Task: estimate the transition-state theory on r2SCAN+rVV10 (no better than guessing on published processes) result for the initial uptake of bis(cyclopentadienyl)cobalt after the inhibitor (dimethylamino)trimethylsilane (100 Pa; a full layer wherever it stays) on pristine Cu(111) compared to a-SiO2 with a surface OH density of 4.1 per nm² (precursor gas at 10 Pa) (remark: this method missed its lab check on sticking probabilities; first steps on ideal surfaces, not a film's selectivity; one patch of a glass that a learned potential made; the slab has a lower form; this approach missed its lab check on selectivity; uptake on Cu(111) may be too high; uptake on SiO2 is rough).
Answer: log10 of the Cu(111)/SiO2 uptake rate ratio at 150 °C 30.5 and log10 of the Cu(111)/SiO2 uptake rate ratio at 250 °C 24.6

Task: estimate the PBEsol on r2SCAN+rVV10 geometries result for a free-standing (101) film of 6 cation layers cut from polar orthorhombic (Pmn21) HfO2 (indexed on a 3.4 × 5.1 × 3.8 Å cell, with 1 × (OH⁻ added on the positive face and H⁺ added on the negative face) per 26 Å² cell, faces named by its polarization as cut) (remark: not checked against measurements; the film left that phase as it relaxed, and what it became depends on the search; sensitive to the arrangement of H).
Answer: electron potential energy in vacuum outside the positive polar surface minus that outside the negative one 0.41 eV

Q: What does RPBE + harmonic transition-state theory on rescaled r2SCAN geometries and vibrations give for diffusion of interstitial fluorine in WN in Pm-3m, no. 221 (at rest F takes a site of N and pushes that atom out, under 1 bar of F2, as if the solution stayed dilute and no compound formed) (remark: not checked against measurements; the lowest interstitial has a host atom off its site, which may take a high barrier to reach; in the undisturbed crystal it would dissolve less, bind to vacancies much more strongly and perhaps move faster; a lower path may have been missed; reaching this path from the most stable site may cost more)?
A: The common logarithm of the permeability coefficient in atoms per metre per second at 800 °C is -0.7.

Task: estimate the r²SCAN result for an In atom (bonded to 6 O; 3.46 Å from the defect) at interstitial H (charge -1; as H on metal; nearest metals In at 1.9 Å, In at 1.9 Å, In at 2.8 Å, Zn at 3.0 Å and Zn at 3.2 Å) in non-crystalline In–Ga–Zn oxide with [In]:[Ga]:[Zn] = 5:1:6 (remark: such values missed their lab check, which had only other elements; a learned potential made the glass; usually not the lowest form at this charge).
Answer: quadrupole coupling constant C_Q of ¹¹⁵In 319 MHz and asymmetry parameter of the nuclear quadrupole interaction 0.36

Task: estimate the optB88-vdW//r2SCAN+rVV10 result for the reaction O-H* + Ru(EtCp)(dmpd) → O-Ru(dmpd)* + EtCpH (Ru(EtCp)(dmpd) = (2,4-dimethylpentadienyl)(ethylcyclopentadienyl)ruthenium) on beta-Si3N4 (0001) with 6.0 OH and 6.0 NH groups per nm² (A = 1.50 nm² per cell) (remark: not checked against measurements; the slab has a lower form).
Answer: reaction energy to the adsorbed products, relative to the separated reactants -0.03 eV, net reaction energy with reactants and products at infinite separation 1.28 eV and reaction energy for desorption of the gaseous product 1.31 eV

Task: estimate the transition-state theory on HSE06-D3(BJ)//r2SCAN+rVV10 result for tricarbonyl(2,3-dimethylbutadiene)ruthenium adsorbed on a full inhibitor layer of acetic acid (bound by AcOH + OH* → C2H3O2* + H2O; 3.4 per nm²), less one molecule per cell, on a-SiO2 with a surface OH coverage of 4.1 per nm² (1.45 nm² periodic slab, gas held at 10 Pa) (remark: not checked against measurements; one patch of a glass that a learned potential made; the slab has a lower form; with estimated vibrations).
Answer: log10 θ_eq of the intact molecule at 250 °C, neglecting reactions -8.1

Q: What does transition-state theory on rev-vdW-DF2//r2SCAN+rVV10 give for the reaction SiH3CH3(g) → SiH3* + CH3* (dissociative adsorption) at two neighbouring rebonded atoms at a step's foot (bare Si and bare Si) on Si(001)-(2×1) with SB steps having rebonded edges and H passivation away from the reaction site (A = 4.73 nm² per surface cell) (remark: r2SCAN+rVV10 missed its lab check on barriers)?
A: The log10 of the rate in s⁻¹ per unoccupied site for gas-phase reactant at 1 Torr crossing the barrier at 400 °C is -2.9, the log10 of the rate in s⁻¹ per unoccupied site for gas-phase reactant at 1 Torr crossing the barrier at 600 °C is -1.8, the log10 of the rate in s⁻¹ per unoccupied site for gas-phase reactant at 1 Torr crossing the barrier at 800 °C is -1.1, the log10 of the rate in s⁻¹ per unoccupied site for gas-phase reactant at 1 Torr crossing the barrier at 1000 °C is -0.6, the log10(k/s⁻¹) from the adsorbed state at 400 °C is 4.5 and the log10(k/s⁻¹) from the adsorbed state at 600 °C is 5.9.

Task: estimate the r²SCAN result for an In atom (bonded to 5 O at 2.06 to 2.28 Å) in amorphous InGaZnO4 (defect-free, quenched sample 1) (remark: such values missed their lab check, which had only other elements; a learned potential made the glass).
Answer: quadrupole coupling constant C_Q of ¹¹⁵In -173 MHz and asymmetry parameter of the nuclear quadrupole interaction 0.79

Task: estimate the HSE06 result for O vacancy with added Cl near the amorphous Al2O3/amorphous In3GaZn2O8 interface (0.4 Å into the a-In3GaZn2O8 from interface 1) (remark: one site in one model; not checked against measurements).
Answer: chlorine binding energy (positive when bound, relative to the free atom) for a charge-conserving reaction at q = +1 4.34 eV

Task: estimate the PBEsol at r2SCAN's lattice result for a carbon self-interstitial neighboring phosphorus substituting for carbon in 4H-SiC in P6_3mc, no. 186 (4H polytype, -1 charge state, C1 symmetry).
Answer: C–C bond length at the defect 1.455 Å

Q: What does r²SCAN give for an O atom (bonded to 2 In and 1 Zn; 3.24 Å from the defect) at interstitial H (charge -1; as H on metal; nearest metals Zn at 1.6 Å, Zn at 2.0 Å, Ga at 2.5 Å, In at 3.2 Å and In at 3.2 Å) in non-crystalline In–Ga–Zn oxide with [In]:[Ga]:[Zn] = 4:2:3 (remark: such values missed their lab check; a learned potential made the glass; usually not the lowest form at this charge)?
A: The C_Q(¹⁷O) is 5.71 MHz and the asymmetry parameter of the nuclear quadrupole interaction is 0.46.

Q: What does optB88-vdW//rev-vdW-DF2 give for the reaction CH2N* → CH2* + N* on Al/Ni-terminated NiAl(110) (remark: not checked against measurements)?
A: The reaction energy E_rxn, non-interacting separate adsorbates is 0.70 eV.

Task: estimate the r2SCAN ΔSCF on r2SCAN+rVV10 geometries result for a surface Ti atom (bonded to 5 N, and to Cl of the adsorbate; level with the adsorbate-free surface's top heavy atom; one of 5 alike) beside the adsorbed product of the step MoCl5 → MoCl4* + Cl* on bare TiN(100) (coverage 0.86 per nm²) (remark: its lab check passed, but had no case like this; the product may have lower forms).
Answer: binding energy offset of the titanium 2p3/2 photoemission peak from the substrate's own peak -0.29 eV, initial-state Ti 2p3/2 chemical shift referenced to the substrate signal 0.38 eV and final-state (screening) contribution to the Ti 2p3/2 binding energy shift from the substrate line -0.67 eV

Task: estimate the PBEsol at r2SCAN's lattice result for interstitial hydrogen neighboring magnesium at a substitutional site in cubic diamond (C) (charge +1, Cs but nearly C3v symmetry, local vibrational mode: the only one, mainly a stretch of C-H) (remark: rough, as the stretch pulls hard on its neighbours).
Answer: harmonic frequency 3870 cm^-1

Task: estimate the LAK on r2SCAN geometries result for an O atom (bonded to 2 In, 1 Ga and 1 Zn; 3.70 Å from the defect) at interstitial H (charge -1; as H on metal; nearest metals Zn at 1.7 Å, In at 1.9 Å, Zn at 2.3 Å, In at 2.7 Å and In at 3.3 Å) in amorphous In-Ga-Zn oxide (In:Ga:Zn = 3:1:1) (remark: such values missed their lab check; a learned potential made the glass; usually not the lowest form at this charge; includes a lasting rearrangement of the glass).
Answer: C_Q(¹⁷O) 2.47 MHz

Q: What does TASK give for an O vacancy near the interface of amorphous HfO2 on amorphous InGaZnO4 (5.1 Å into the amorphous InGaZnO4 from interface 1, at a site bonded to 2 Ga + 1 In + 1 Zn) (remark: one site in one model; one charge is only metastable; the glass itself may hold the carrier; the defect moves or rebonds away from this site; not converged with the cell's size; a lower structure may be missing; the same calculation in HSE06 missed its lab check)?
A: The (+2/0) charge transition level above the VBM of amorphous InGaZnO4 is 2.58 eV.

Task: estimate the GGA-PBEsol result for anatase TiO2 with 1 Al for Ti and 1 Ta for Ti in 16 formula units (lowest arrangement found, stress-free, space group Pmm2, the ideal anatase cell's axes a ≤ b) (remark: the same calculation in PBEsol on the r2SCAN+rVV10 structure missed its lab check).
Answer: ion-clamped dielectric constant in the a direction 6.48, ε_∞ along b 6.48 and optical-frequency dielectric constant for E ∥ c 5.95

Q: What does r2SCAN+rVV10 give for a free-standing wurtzite (P6_3mc) AlN(0001) slab with 6 cation layers (2×2 slab, positive and negative faces covered with NH2⁻ and H⁺, respectively, at 2 per 33 Å² each) (remark: not checked against measurements; unsure, as the film's gap is nearly or fully closed in r2SCAN+rVV10; sensitive to the arrangement of H)?
A: The electron potential energy in vacuum outside the positive polar surface minus that outside the negative one is -3.63 eV.

Task: estimate the r2SCAN + spin-orbit coupling result for LuNiAl in P-62m (r2SCAN structure).
Answer: (ρ₀λ)_a, constant mean free path 18.2 ×10⁻¹⁶ Ω m², ρ₀λ product along c (constant mean free path approximation) 7.33 ×10⁻¹⁶ Ω m² and ρλ product (constant mean free path, from the direction-averaged conductivity) 12.2 ×10⁻¹⁶ Ω m²

Q: What does r²SCAN give for H interstitial in amorphous In-Zn-O (In:Zn = 1:1) (162-atom supercell, sample 3) (remark: a learned potential made the glass; the activation energy is too high, to judge by measurements)?
A: The percolation threshold energy for long-range hopping above the most stable site, charge state +1 is 1.14 eV.

Q: What does scalar-relativistic CCSD(T) give for a pair of neutral Ar and Zr atoms in vacuum (energies in the center-of-mass system, classical scattering by the repulsive branch of the lowest state identified) (remark: not checked against measurements)?
A: The σ_m at 100 eV is 4.29 Å², the σ_m at 300 eV is 2.52 Å², the σ_m at 1000 eV is 1.24 Å² and the σ_m at 3000 eV is 0.592 Å².

Q: What does RPBE//r2SCAN+rVV10 give for the reaction C2H3O2* → CH3* + CO2 at a full inhibitor layer of acetic acid (bound by AcOH → C2H3O2* + ½ H2; 7.6 per nm²) on Ru(0001) (clean surface) (A = 1.57 nm² per cell) (remark: r2SCAN+rVV10 missed its lab check on layers' densities and losses; other bonds change too; the gaseous product is hardly bound there)?
A: The reaction energy to the adsorbed products is 3.70 eV.

Q: What does r2SCAN-D4/SMD//B3LYP-D4 give for the aqueous cleavage of the Ga-O bond of Ga(OH)2(H2O)-OSn(OH)3 (a cluster model of an oxide of In, Ga, Zn or Sn, such as IGZO or ITO) by HF2⁻ (3 additional explicit water molecules, 1 M etchant, pathway in which the metal first binds the incoming group) (remark: this method missed its lab check; the metal has fewer neighbors than in many solids, so may react far more easily than its film; the metal may hold too few waters; ωB97M-V's barriers on metals are below measured ones; forms with a further bridge, which can be much lower, were left out)?
A: The Δ‡G at 25 °C (greatest increase from the reactants or any preceding local minimum) is 17.4 kJ/mol and the per-bond log10 TST rate (rate in s⁻¹) for 1 M etchant at T = 25 °C is 9.8.

Q: What does ωB97M-V/SMD//B3LYP-D4 give for the aqueous reaction H2O + Ge(GeH3)(OGeH3)3 → GeH4 + Ge(OH)(OGeH3)3 (undissociated molecules at 1 mol/L in pure water, no explicit solvent) (remark: checked against only a few measurements)?
A: The free energy of reaction ΔG_r (T = 25 °C) is -12.8 kJ/mol and the electronic energy of reaction is 7.0 kJ/mol.

Task: estimate the optB88-vdW//rev-vdW-DF2 result for Ru(Me-amd)(CO)2 adsorbed on Ru/Si-terminated CsCl-type RuSi(110) (Me-amd: N,N'-dimethylacetamidinate) (remark: the same calculation in rev-vdW-DF2 missed its lab check).
Answer: formation energy relative to Ru(s), CH4(g), NH3(g), H2O(g) and H2(g) 5.79 eV

Q: What does HSE06 (relaxed in HSE06) give for hydrogen interstitial defect in amorphous In-Ga-Zn oxide of metal composition In:Ga:Zn = 3:2:1 (174-atom supercell, sample 8, E_F at the CBM, referenced to ½H2) (remark: a learned potential made the glass; not checked against measurements)?
A: The ΔE_f of the most stable configuration among the sites, q = +1 is -0.93 eV and the formation energy E_f at the most favorable site for charge -1, with the -1 state restricted to the hydride is 0.39 eV.

Q: What does harmonic transition-state theory on r2SCAN+rVV10//rev-vdW-DF2 give for CH3NCH* → CH3N* + CH* on hex. MoSi2(10-11) (Si-term.) (remark: the same calculation in rev-vdW-DF2 missed its lab check on barriers; the barrier may be too low, as DFT didn't follow the whole path)?
A: The log10 k_f(200 °C) in s⁻¹ is 1.3, the log10 k_f(300 °C) in s⁻¹ is 3.4, the log10 k_f(400 °C) in s⁻¹ is 4.9 and the log10 of the reverse rate constant in s⁻¹ at 300 °C, per site at unit coverages is -1.0.

Q: What does ωB97M-V//ωB97X-D3(BJ) give for the loss of F⁻ from NbO2F on gas-phase electron attachment to leave neutral NbO2 (remark: not checked against measurements)?
A: The thermochemical threshold E_th(0 K) is 2.83 eV.

Q: What does RPBE//rev-vdW-DF2 give for CHC adsorbed on Ir(211) precovered with 5.5 O per nm² (1.09 nm² cell) (remark: the same calculation in rev-vdW-DF2 missed its lab check on clean surfaces)?
A: The formation energy relative to CH4(g) and H2(g) is 2.56 eV and the shift in adsorption energy vs. the clean surface (positive if weaker) is 0.31 eV.

Q: What does r²SCAN give for an O atom (bonded to 3 Ga; 3.72 Å from the defect) at an O vacancy holding one H (charge +1; as H on metal; the missing O was bonded to 3 Ga; nearest metals Ga at 1.7 Å, Ga at 1.8 Å, Ga at 2.4 Å, Ga at 3.0 Å and Ga at 3.1 Å) in amorphous Ga2O3 (remark: not checked against measurements; a learned potential made the glass; includes a lasting rearrangement of the glass; without the cell's charged background, about 0.2 eV higher per unit of positive charge; with the core hole its sign may differ)?
A: The initial-state O 1s core-level binding energy shift relative to the O average in the defect-free film is -0.61 eV and the O 1s BE shift (initial state only, same atom, defective minus pristine) is -0.08 eV.

Task: estimate the HSE06 on r2SCAN geometries result for As-site S in the core of the 90° As-core Shockley partial in GaAs in F-43m, no. 216 (Burgers vector 1/6⟨112⟩, line along ⟨110⟩, glide plane (111), core structure: glide set, with the double-period reconstruction, one defect per 16.0 Å of line) (remark: the same calculation in r2SCAN missed its lab check in Si; includes the potential of a charged line, which depends on the cell).
Answer: binding energy to the dislocation (positive = attractive) at a Fermi level 0.25 eV above the VBM 0.09 eV and binding energy to the dislocation (positive = attractive) at a Fermi level 1.11 eV above the VBM 1.97 eV

Task: estimate the r²SCAN result for wurtzite Al0.67Sc0.33N doped with 8.33% Ga on the cation sites ((0001) thin film, in-plane biaxial strain +2%, one Al28Sc16Ga4N48 quasirandom supercell, homogeneous ferroelectric switching along the path through the planar h-BN-like configuration) (remark: the same calculation in r2SCAN+rVV10 missed its lab check; real films switch at far lower fields).
Answer: intrinsic coercive field from the maximum slope of the switching path, forward 15.7 MV/cm and E_c (intrinsic, max. path slope, backward) 15.7 MV/cm